Calculations on Ag5AlCo2 in P4mm with GGA-PBEsol yield a formation energy of 0.11 eV per atom.